r2SCAN+rVV10 predicts that a top Al atom (originally bonded to 5 F) carrying 2 HCOO (the surface has 2 F fewer) on α-AlF3(11-20) slab (lateral cell area of 1.39 nm²) has a Bader charge of the Al atom of 2.65 e, a total Bader charge of the ligands of -1.71 e, an outward displacement of the Al atom of 0.09 Å, a length of the Al atom's shortest bond to the surface of 1.82 Å and a number of the Al atom's remaining bonds to the surface of 4.